cyclo[CCHCHCHCHCH]* -> cyclo[CCCHCHCHCH]* + H* on Al-terminated Al<sub>3</sub>Ti(110) | rev-vdW-DF2 | C-H distance in the transition state (breaking bond) 1.63 Å | magnitude of the transition state's imaginary frequency (rigid slab) 777 cm-1 | net Bader charge on the adsorbate in the transition state -1.96 e | zero-point correction to the forward barrier -0.21 eV
the gas-phase dissociative ionization e⁻ + HfCl3(SMe) → HfCl2(SMe) + Cl⁺ + 2 e⁻ | ωB97M-V//ωB97X-D3(BJ) (remark: not checked against measurements) | thermochemical threshold energy at 0 K 18.31 eV
orthorhombic ScNiP in Pnma, #62, r²SCAN meta-GGA geometry, axes labelled c, a, b from longest to shortest | LAK (remark: its Fermi surface is small, so slight doping could change this greatly) | ballistic conductance per area (across the (001) plane) 0.0209 ×10¹⁵ S/m² | ballistic conductance per area (across the (100) plane) 0.0176 ×10¹⁵ S/m² | ballistic conductance per area (across the (010) plane) 0.0351 ×10¹⁵ S/m² | ballistic conductance per area (across the (110) plane) 0.0319 ×10¹⁵ S/m² | ballistic conductance per area (across the (101) plane) 0.0204 ×10¹⁵ S/m² | ballistic conductance per area (across the (011) plane) 0.0327 ×10¹⁵ S/m²
a free-standing (100) film of 6 cation layers cut from rutile (P42/mnm) TiO2, 2×2 cell, with 1 NH3 taken up on each face per 54 Å² cell | r2SCAN+rVV10 (remark: not checked against measurements; sensitive to the arrangement of H) | magnitude of the difference between its faces' vacuum levels 0.01 eV | change in ionisation energy from the bare film (from the bulk band edge, mean of both faces) -1.21 eV
Li single atom on defective free-standing 1H-MoS<sub>2</sub> monolayer with a four-atom vacancy (1 Mo + 3 neighbouring S) cut from the upper side, deposited from above, final relaxed position, 77 atoms in the periodic sheet | HSE06+rVV10 on r2SCAN+rVV10 geometries | highest filled level relative to the vacuum (on the atom's side) -5.36 eV | lowest empty level relative to the vacuum (on the atom's side) -4.47 eV
CH<sub>2</sub>N* → HCN* + H* on the Si-terminated CoSi<sub>2</sub>(111) surface | harmonic transition-state theory on RPBE//rev-vdW-DF2 | log10 of the forward rate constant in s⁻¹ (200 °C) 0.4 | log10 of the forward rate constant in s⁻¹ (300 °C) 2.6 | log10 of the forward rate constant in s⁻¹ (400 °C) 4.1 | log10 of the backward rate constant in s⁻¹ (300 °C, per site at unit coverages) 4.7
monoclinic IGZO in P2/m, #10, O vacancy (V<sub>O</sub>), with an ordered cation distribution, O site with local environment 3 In + 1 Zn, mean neighbour distance 2.12 Å, net spin moment 1 μB when the charge is +1 and 0 μB when it is 0, in a metastable geometry when it is 0 | r2SCAN (remark: one charge is never the lowest (negative U); this method missed its lab check) | transition level above valence band (+1/0) 1.46 eV | transition level below conduction band (+1/0) 0.33 eV
amorphous Ta<sub>2</sub>O<sub>5</sub> with 4.7 OH/nm², tricarbonyl(trimethylenemethane)ruthenium adsorbed on a full inhibitor layer of acetic acid (bound by AcOH + OH* → C2H3O2* + H2O; 3.9 per nm²), less one molecule per cell,, slab cell with a surface area of 1.27 nm² | transition-state theory on rev-vdW-DF2//r2SCAN+rVV10 (remark: not checked against measurements; one patch of a glass that a learned potential made; the slab has a lower form; with estimated vibrations) | Arrhenius activation energy of molecular desorption (250 °C) 0.89 eV | log10 of the rate constant of molecular desorption in s⁻¹ (150 °C) 7.0 | log10 of the rate constant of molecular desorption in s⁻¹ (250 °C) 9.0 | log10 of the rate constant of molecular desorption in s⁻¹ (350 °C) 10.4